| formula | space group | case | method | remark | result |
|---|---|---|---|---|---|
| PbGe | F$\bar{4}$3m, #216 | - | MACE-MPA-0 (machine-learned potential) | - | shear modulus (Hill average) 10.88 GPa; Young's modulus (Hill average) 29.10 GPa; elastic constant C11 39.24 GPa; elastic constant C12 25.04 GPa; elastic constant C44 14.48 GPa |
| Al3PAs2 | P63mc | - | PET-OMat-S+D3(BJ) (machine-learned potential) | - | shear modulus (Hill average) 41.39 GPa; Young's modulus (Hill average) 105.5 GPa; elastic constant C11 138.2 GPa; elastic constant C12 55.49 GPa; elastic constant C13 38.59 GPa; elastic constant C33 158.5 GPa |
| IrCu3 | Pmm2 | - | MACE-MPA-0 (machine-learned potential) | - | shear modulus (Hill average) 55.38 GPa; Young's modulus (Hill average) 150.4 GPa; Poisson's ratio (Hill average) 0.358; longitudinal speed of sound in a polycrystal 4.478 km/s; transverse speed of sound in a polycrystal 2.107 km/s; elastic Debye temperature 302.3 K |
| CdZn$_3$Te$_4$ | P$\bar{4}$3m, #215 | - | Stillinger-Weber (force field) | - | shear modulus (Hill average) 21.64 GPa; Young's modulus (Hill average) 57.21 GPa; elastic constant C11 76.50 GPa; elastic constant C12 42.07 GPa; elastic constant C44 25.21 GPa |
| Zr$_2$WHfSi$_4$ | Pm, #6 | - | SevenNet-0 (machine-learned potential) | - | shear modulus (Hill average) 50.88 GPa; Young's modulus (Hill average) 137.9 GPa; Poisson's ratio (Hill average) 0.355; longitudinal speed of sound in a polycrystal 5.277 km/s; transverse speed of sound in a polycrystal 2.500 km/s; elastic Debye temperature 327.3 K |
| MoCd$_3$ | Pm$\bar{3}$m, #221 | - | PET-OMat-S (machine-learned potential) | - | shear modulus (Hill average) 55.11 GPa; Young's modulus (Hill average) 142.5 GPa; elastic constant C11 157.2 GPa; elastic constant C12 93.83 GPa; elastic constant C44 79.85 GPa; Poisson's ratio (Hill average) 0.293 |
| PrVO$_2$S | P4/mmm, #123 | - | PET-OMat-S (machine-learned potential) | - | shear modulus (Hill average) 54.82 GPa; Young's modulus (Hill average) 143.8 GPa; elastic constant C11 246.6 GPa; elastic constant C12 140.7 GPa; elastic constant C13 35.87 GPa; elastic constant C33 241.9 GPa |
| Sc$_3$GaN$_4$ | Pm$\bar{3}$m, #221 | fixed Sc$_3$InN$_4$ cell | PBE | - | shear modulus (Hill average) 114.3 GPa; Young's modulus (Hill average) 272.0 GPa; elastic constant C11 251.6 GPa; elastic constant C12 93.76 GPa; elastic constant C44 146.4 GPa; Poisson's ratio (Hill average) 0.190 |
| LuPtBi | P4$_2$/mmc, #131 | - | SevenNet-0 (machine-learned potential) | - | shear modulus (Hill average) 21.31 GPa; Young's modulus (Hill average) 59.44 GPa; elastic constant C11 109.2 GPa; elastic constant C12 82.72 GPa; elastic constant C13 80.81 GPa; elastic constant C33 146.2 GPa |
| TiAgAl$_2$ | P4/mmm, #123 | - | EAM (force field) | doubtful: it relaxed to a cell whose proportions differ from the given one's by over 8% | shear modulus (Hill average) 22.20 GPa; Young's modulus (Hill average) 61.18 GPa; elastic constant C11 108.7 GPa; elastic constant C12 85.26 GPa; elastic constant C13 70.93 GPa; elastic constant C33 90.64 GPa |
| Hf2TiNb2N5 | I4mm | - | PET-OMAD-S (machine-learned potential) | - | shear modulus (Hill average) 148.8 GPa; Young's modulus (Hill average) 378.0 GPa; elastic constant C11 484.8 GPa; elastic constant C12 248.7 GPa; elastic constant C13 119.2 GPa; elastic constant C33 531.1 GPa |
| In3P2As | P3m1 | - | GFN1-xTB (tight binding) | - | shear modulus (Hill average) 20.97 GPa; Young's modulus (Hill average) 56.57 GPa; elastic constant C11 94.74 GPa; elastic constant C12 48.39 GPa; elastic constant C13 43.25 GPa; elastic constant C33 101.5 GPa |
| La$_2$CuVO$_6$ | P4/mmm, #123 | - | PET-OMat-S (machine-learned potential) | - | shear modulus (Hill average) 27.93 GPa; Young's modulus (Hill average) 79.30 GPa; elastic constant C11 289.0 GPa; elastic constant C12 81.79 GPa; elastic constant C13 133.3 GPa; elastic constant C33 207.3 GPa |
| In4PAs2Sb | Pmm2 | - | PBEsol | doubtful | shear modulus (Hill average) 21.40 GPa; Young's modulus (Hill average) 56.68 GPa; Poisson's ratio (Hill average) 0.325; Vickers hardness (empirical estimate) 3.231 GPa; longitudinal speed of sound in a polycrystal 3.889 km/s; transverse speed of sound in a polycrystal 1.982 km/s |
| AgGaO$_2$ (silver gallium oxide) | I$\bar{4}$2d, #122 | - | MACE-MPA-0 (machine-learned potential) | - | shear modulus (Hill average) 13.29 GPa; Young's modulus (Hill average) 38.02 GPa; elastic constant C11 110.8 GPa; elastic constant C12 102.2 GPa; elastic constant C13 77.52 GPa; elastic constant C33 95.91 GPa |
| BaCuInH6 | F-43m | - | PET-OMat-S (machine-learned potential) | - | shear modulus (Hill average) 26.05 GPa; Young's modulus (Hill average) 66.49 GPa; elastic constant C11 78.55 GPa; elastic constant C12 34.93 GPa; elastic constant C44 29.34 GPa |